First-principles data

We ran HSE06 hybrid DFT on a N_O center in bixbyite Y₂O₃ (net spin moment: 1 μB for charge +4, 2 μB for charge +3, metastable defect configuration for charge +3) (remark: it has rearranged away from the named sites; one charge is never the lowest (negative U); a lower electronic state was found; from an extrapolated curve; such barriers missed their lab check, and real ones can be far lower) and found that its classical thermal barrier for electron capture from the 1D configuration-coordinate model, starting charge state +4 is 0.76 eV.

When the W_In-Vac_Zn associate in monoclinic ZnGaInO₄ in No. 10 (ordered-cation cell, In site, coordination number 6 (O), d_avg = 2.19 Å, M = 0 μB (q = +1), M = 1 μB (q = 0)) is calculated with HISS (remark: such barriers missed their lab check, and real ones can be far lower), the classical thermal barrier for electron capture from the 1D configuration-coordinate model, starting charge state +1 is 0.00 eV, the Eb (Marcus), electron capture, q = +1 is 0.00 eV, the Eb,p (classical, CC diagram, q = 0 before capture) is 1.29 eV and the Marcus barrier for valence-band hole capture by the 0 charge state is 1.07 eV.

When the N_O-Vac_Zn associate in B4 ZnO (net spin moment: 2 μB for charge +1, 1 μB for charge 0, metastable defect configuration for charge +1) is calculated with HISS (remark: one charge is never the lowest (negative U); from an extrapolated curve; such barriers missed their lab check, and real ones can be far lower), the classical thermal barrier for electron capture from the 1D configuration-coordinate model, starting charge state +1 is 0.06 eV, the Eb (Marcus), electron capture, q = +1 is 0.05 eV and the Marcus barrier for valence-band hole capture by the 0 charge state is 0.11 eV.

We ran HSE06 hybrid DFT on a Vac_Ga center in monoclinic Ga₂O₃ (on Ga bonded to 4 O at 1.84 Å on average, magnetization 1 μB per cell at charge 0 and 2 μB per cell at charge -1, not the lowest-energy form at charge 0) (remark: one charge is never the lowest (negative U); may be a broken-symmetry spin state; the carrier's state changes on the way, so the curve is extrapolated; the carrier changes its orbital on the way; from an extrapolated curve; such barriers missed their lab check, and real ones can be far lower) and found that its classical thermal barrier for electron capture from the 1D configuration-coordinate model, starting charge state 0 is 0.42 eV.

We ran HSE06 hybrid DFT on a Nᵢ center in ordered Hf₀.₅Zr₀.₅O₂ in No. 7 (net spin moment: 1 μB for charge +4, 0 μB for charge +3, metastable defect configuration for charge +3) (remark: one charge is never the lowest (negative U); an unsure charge correction; such barriers missed their lab check, and real ones can be far lower) and found that its classical thermal barrier for electron capture from the 1D configuration-coordinate model, starting charge state +4 is 1.93 eV.

We ran r2SCAN meta-GGA on the As_Si-P_C associate in 4H-SiC (on a hexagonal C lattice site and a quasi-cubic Si lattice site, total spin moment 1 μB in the +1 charge state and 0 μB in the 0 charge state) (remark: one charge is never the lowest (negative U); the same atoms are lower as another defect; from an extrapolated curve; such barriers missed their lab check, and real ones can be far lower) and found that its classical thermal barrier for electron capture from the 1D configuration-coordinate model, starting charge state +1 is 0.00 eV.

We ran DD-r2SCAN on a Mn_Ti center in rutile TiO₂ (N↑ − N↓ equivalent to 4 μB at q = +1 and 3 μB at q = 0) (remark: the same atoms are lower as another defect; depends on the cell's size; the host also self-traps holes; from an extrapolated curve; such barriers missed their lab check, and real ones can be far lower) and found that its Eb,p (classical, CC diagram, q = 0 before capture) is 0.12 eV and its Marcus barrier for valence-band hole capture by the 0 charge state is 0.12 eV.

We ran DD-r2SCAN on the Si_C-Vac_C associate in cubic diamond (C) (N↑ − N↓ equivalent to 1 μB at q = +1 and 2 μB at q = 0) (remark: the carrier changes its orbital on the way; from an extrapolated curve; such barriers missed their lab check, and real ones can be far lower) and found that its Eb,p (classical, CC diagram, q = 0 before capture) is 0.02 eV.

When a Te_O center in alpha-Al₂O₃ (N↑ − N↓ equivalent to 0 μB at q = 0 and 1 μB at q = -1) is calculated with HSE06 hybrid DFT (remark: one charge is never the lowest (negative U); one vibration describes it poorly; from an extrapolated curve; such barriers missed their lab check, and real ones can be far lower), the classical thermal barrier for electron capture from the 1D configuration-coordinate model, starting charge state 0 is 0.72 eV and the Eb (Marcus), electron capture, q = 0 is 0.59 eV.

When a Sr_Hf center in o-HfO₂ in No. 29 (net spin moment: 2 μB for charge +2, 1 μB for charge +1, metastable defect configuration for charge +1) is calculated with r2SCAN meta-GGA (remark: the same atoms are lower as another defect; one charge would lose its carrier to a band; from an extrapolated curve; such barriers missed their lab check, and real ones can be far lower), the Eb,p (classical, CC diagram, q = +1 before capture) is 0.25 eV and the Marcus barrier for valence-band hole capture by the +1 charge state is 0.25 eV.

We ran HSE06 hybrid DFT on the B_Si-C_N associate in β-Si₃N₄ in No. 176 (N site in a shell of 3 Si, mean radius 1.73 Å, charge states +2 and +1 with net moments of 0 μB and 1 μB respectively) (remark: such barriers missed their lab check, and real ones can be far lower) and found that its Eb,p (classical, CC diagram, q = +1 before capture) is 0.33 eV.

We ran HSE06 hybrid DFT on an Os_In center in bixbyite In₂O₃ (In site in a shell of 6 O, mean radius 2.18 Å, charge states +2 and +1 with net moments of 3 μB and 2 μB respectively) (remark: such barriers missed their lab check, and real ones can be far lower) and found that its classical thermal barrier for electron capture from the 1D configuration-coordinate model, starting charge state +2 is 0.02 eV and its Eb (Marcus), electron capture, q = +2 is 0.03 eV.

We ran HSE06 hybrid DFT on the In_Ge-In_Ge associate in diamond-cubic Ge in No. 227 (N↑ − N↓ equivalent to 0 μB at q = 0 and 1 μB at q = -1) (remark: the pair isn't bound at some charges; from an extrapolated curve; such barriers missed their lab check, and real ones can be far lower) and found that its classical thermal barrier for electron capture from the 1D configuration-coordinate model, starting charge state 0 is 0.14 eV.

When a Cr_Mg center in periclase (MgO) (N↑ − N↓ equivalent to 3 μB at q = +1 and 4 μB at q = 0) is calculated with HSE06 hybrid DFT (remark: from an extrapolated curve; such barriers missed their lab check, and real ones can be far lower), the classical thermal barrier for electron capture from the 1D configuration-coordinate model, starting charge state +1 is 0.02 eV.

When a Rh_Ga center in CuAu-type In₀.₅Ga₀.₅As (N↑ − N↓ equivalent to 1 μB at q = +1 and 2 μB at q = 0) is calculated with r2SCAN meta-GGA (remark: the spin is unsure; such barriers missed their lab check, and real ones can be far lower), the classical thermal barrier for electron capture from the 1D configuration-coordinate model, starting charge state +1 is 0.00 eV, the Eb (Marcus), electron capture, q = +1 is 0.00 eV and the Marcus barrier for valence-band hole capture by the 0 charge state is 0.02 eV.

When the Si_Al-Vac_N associate in wurtzite AlN (N↑ − N↓ equivalent to 0 μB at q = -2 and 1 μB at q = -3) is calculated with r2SCAN meta-GGA (remark: one charge is never the lowest (negative U); one vibration describes it poorly; such barriers missed their lab check, and real ones can be far lower), the classical thermal barrier for electron capture from the 1D configuration-coordinate model, starting charge state -2 is 0.15 eV and the Eb (Marcus), electron capture, q = -2 is 0.10 eV.